DFT results

Formula; Space group; Case; Theory; Remark; Result
the gas-phase reaction GaBr → Ga + Br; -; -; a collision-limit estimate on r²SCAN-D4//PBE0-D3(BJ); not checked against measurements; "log10 of the upper-bound first-order rate constant (s⁻¹) in the high-pressure limit at 200 °C -30.5; log10 of the upper-bound first-order rate constant (s⁻¹) in the high-pressure limit at 300 °C -22.6; log10 of the upper-bound first-order rate constant (s⁻¹) in the high-pressure limit at 400 °C -17.0"
perovskite-phase SrTiO3; -; single-domain I4cm film, (001) orientation, biaxial strain of -1%, a ≤ b in pseudocubic notation, fixed cell at 0 K; r²SCAN+rVV10 with PBEsol's Born charges and ε∞; "this method missed its lab check; functionals disagree on how polar it is; seems to include a switch that may be irreversible; the cell is polar, so this may be a frozen ferroelectric's response; r2SCAN+rVV10 missed a lab check of how strain shifts anatase's soft mode; omits the quantum motion that keeps real SrTiO3 non-polar"; "out-of-plane induced polarization at 1 MV/cm (softer sense) 41.25 μC/cm²; electrostatic energy density stored at 1 MV/cm in the dielectrically softer direction along the film normal 3.48 J/cm³"
N on O's site in amorphous In-Ga-Zn oxide (In:Ga:Zn = 5:1:6); -; at an O site originally bonded to Zn at 1.99 Å, In at 2.05 Å, Zn at 2.12 Å, In at 2.31 Å; HSE06 (relaxed in HSE06); "a learned potential made the glass; not checked against measurements, and a related check on crystals missed; the RPA puts such levels lower in energy; one site in one model"; (1+/1−) CTL below the CBM 0.62 eV
TiSi2; Fddd; randomly distributed substitutional Ti on Si sites, concentration 18% on the silicon sublattice, 11.9 per 100 sites overall; LDA on PBEsol geometries; a cell changed shape, which a film might not allow; N(E_F) 0.65 states/(eV atom)
TiI/γ-TiAl(110) (Al-terminated); -; -; RPBE//rev-vdW-DF2; the same calculation in rev-vdW-DF2 missed its lab check; E_f [reference phases: Ti(s), HI(g), H2(g)] -1.56 eV
one Cu atom coadsorbed with 0.25 monolayer of C on Ir(111); -; -; transition-state theory on RPBE with r²SCAN+rVV10's prefactor; "not checked against measurements; the added element's arrangement is assumed"; "hop frequency per pathway in the easiest direction at 25 °C 0.54 s⁻¹; hop frequency per pathway in the easiest direction at 100 °C 210 s⁻¹; hop frequency per pathway in the easiest direction at 250 °C 180000 s⁻¹; hop frequency per pathway in the easiest direction at 400 °C 7.8e+06 s⁻¹"
SiCl adsorbed on Co/Si-terminated CoSi2(110); -; -; RPBE//rev-vdW-DF2; the same calculation in rev-vdW-DF2 missed its lab check; formation energy E_f with respect to gaseous SiH4, HCl and H2 -1.37 eV
amorphous InGaZnO4 (cooled at 270 K/ps); -; "O atom (bonded to 1 In, 1 Ga and 1 Zn; 3.43 Å from the defect) at an O vacancy holding one H (charge +1; as H on metal; the missing O was bonded to 1 In, 1 Ga and 2 Zn; nearest metals Ga at 1.9 Å, Zn at 2.0 Å, In at 2.1 Å, Zn at 2.6 Å and Ga at 3.5 Å)"; r²SCAN; "not checked against measurements; a learned potential made the glass; without the cell's charged background, about 0.2 eV higher per unit of positive charge; with the core hole its sign may differ"; "O 1s XPS binding energy shift (initial-state approximation) referenced to the mean of all O sites in the defect-free film -0.28 eV; initial-state O 1s core-level shift (CLS) from the same atom's binding energy in the pristine structure -0.03 eV"
single gas-phase pair of neutral Ba and Hf atoms; -; lowest state identified, spin-unrestricted SCF; scalar-relativistic r²SCAN; -; ⟨S²⟩ value at R = 2.6 Å 6.08
gaseous CuI; -; 10 Pa in N2 diluent (100 Pa); unimolecular rate theory on ωB97M(2)//PBE0-D3(BJ); "the same calculation in ωB97M-V missed its lab check on main-group rates; the vapour is mostly oligomers, which may decompose faster; faster routes may be missing"; "common logarithm of the upper bound to the total single-step unimolecular thermal decomposition rate by the monomer route in s⁻¹ at 100 °C -50.3; common logarithm of the upper bound to the total single-step unimolecular thermal decomposition rate by the monomer route in s⁻¹ at 200 °C -36.5; common logarithm of the upper bound to the total single-step unimolecular thermal decomposition rate by the monomer route in s⁻¹ at 300 °C -27.6; common logarithm of the upper bound to the total single-step unimolecular thermal decomposition rate by the monomer route in s⁻¹ at 400 °C -21.3"
reaction Rh(cod)(Cp)* → Rh(cyclo[CCH2CH2CHCHCH2CH2CH])(Cp)* + H* on Rh(211); -; cod: 1,5-cyclooctadiene; harmonic transition-state theory on rev-vdW-DF2; this method missed its lab check on barriers; "decadic logarithm of the forward rate coefficient in s⁻¹ at 200 °C 10.4; decadic logarithm of the forward rate coefficient in s⁻¹ at 300 °C 10.9; decadic logarithm of the forward rate coefficient in s⁻¹ at 400 °C 11.2; log10(k_rev/s⁻¹) at 300 °C, per site at unit coverages -4.1; base-10 logarithm of the reactive sticking coefficient at 300 °C 0.0"
hydroxylated monoclinic ZrO2 (-111) surface with a bridging OH density of 4.5 nm⁻²; -; reaction O-H* + SiMe2(NMe2)2 → O-SiMe2(NMe2)* + HNMe2 (SiMe2(NMe2)2 = bis(dimethylamino)dimethylsilane), supercell area 1.33 nm², p_gas = 10 Pa; transition-state theory on r²SCAN+rVV10; not checked against measurements; "E_A (Arrhenius) for volatile product desorption at 250 °C 0.35 eV; log10 of the prefactor of desorption of the gaseous product in s⁻¹ at 250 °C 16.3; log10 of the desorption rate constant of the gaseous product in s⁻¹ at 250 °C 12.9"